According to r²SCAN+rVV10, the reaction Ru(EtCp)2 → C14H17Ru* + H* (by C-H scission; Ru(EtCp)2 = bis(ethylcyclopentadienyl)ruthenium) at a full inhibitor layer of (dimethylamino)dimethyl(octyl)silane (bound by SiMe2(nOct)(NMe2) → SiC12H28N* + ½ H2; 1.3 per nm²) on Cu (111), bare (1.48 nm² of surface per supercell) (remark: not checked against measurements; the inhibitors move aside, over an unknown barrier) has a ΔE, separated reactants → adsorbed products of -0.06 eV.
At the transition-state theory on r²SCAN+rVV10 level, the reaction [C2H5O]* + Ru(PhEt)(Et-chd) → [C2H5O]Ru(PhEt)* + Et-chd (Ru(PhEt)(Et-chd) = (1-ethyl-1,4-cyclohexadiene)(ethylbenzene)ruthenium) at a full inhibitor layer of ethanol (bound by EtOH → C2H5O* + ½ H2; 5.7 per nm²) on Ru (0001), bare (1.57 nm² supercell, gas pressure 10 Pa) (remark: not checked against measurements; from a constrained structure, not a true saddle; the products lie above the transition state; with estimated vibrations) shows a log10 of the reaction probability at 250 °C of -23.1.
According to r²SCAN+rVV10, H2 adsorbed on amorphous HfO2 with 6.7 OH per nm², carrying the product of O-H* + Ru(EtCp)(dmpd) → O-Ru(EtCp)* + Hdmpd (1.19 nm² cell) (remark: one patch of a glass that a learned potential made; the reference surface relaxed to a lower form) has a shortest H–Ru distance between the molecule and the surface (H in the molecule, Ru in the surface) of 1.75 Å, a maximum H-H bond elongation in the molecule upon adsorption of 15 % and a Q_Bader(adsorbate) of -0.04 e.
At the transition-state theory on rev-vdW-DF2//r²SCAN+rVV10 level, Mo(CO)6 adsorbed on a full inhibitor layer of (dimethylamino)dimethyl(octyl)silane (bound by SiMe2(nOct)(NMe2) + H* → SiC10H23* + C2H7N; 2.8 per nm²) on non-crystalline SiO2 with 4.1 surface OH groups per square nanometer (1.45 nm² of surface per supercell) (remark: not checked against measurements; one patch of a glass that a learned potential made; the slab has a lower form; with estimated vibrations) shows an Arrhenius E_des for intact molecular desorption at 250 °C of 0.54 eV, a log10(k_des/s⁻¹) for molecular desorption at 150 °C of 9.9, a log10(k_des/s⁻¹) for molecular desorption at 250 °C of 11.2 and a log10(k_des/s⁻¹) for molecular desorption at 350 °C of 12.0.
According to transition-state theory on rev-vdW-DF2//r²SCAN+rVV10, the reaction Mo(cht)(CO)3 → C10H7MoO3* + H* (by C-H scission, on the surface's metal atoms; Mo(cht)(CO)3 = tricarbonyl(cycloheptatriene)molybdenum) at a full inhibitor layer of acetylacetone (enol) (bound by Hacac → C5H7O2* + ½ H2; 3.4 per nm²), less one molecule per cell, on bare TiN(100) (1.78 nm² cell, gas at 10 Pa) (remark: not checked against measurements; an unconfirmed saddle; with estimated vibrations) has a log10 of the first-order rate constant for reaction of the adsorbed species, in s⁻¹, at 250 °C of -7.1.
According to transition-state theory on optB88-vdW//r²SCAN+rVV10, the reaction Ta(NtBu)(NMe2)3 → C10H26N4Ta* + H* (by C-H scission; Ta(NtBu)(NMe2)3 = (tert-butylimido)tris(dimethylamido)tantalum) at a full inhibitor layer of butanethiol (bound by BuSH → C4H9S* + ½ H2; 6.1 per nm²), less one molecule per cell, on W (110), bare (1.48 nm² supercell, gas pressure 10 Pa) (remark: not checked against measurements; from a constrained structure, not a true saddle; the reference layer relaxed to a lower form; with estimated vibrations) has an Arrhenius parameter Ea for the rate constant from the adsorbed state at 250 °C of 2.92 eV, a log10 of the first-order rate constant for reaction of the adsorbed species, in s⁻¹, at 250 °C of -19.0 and a log10 of the reaction probability at 250 °C of -30.5.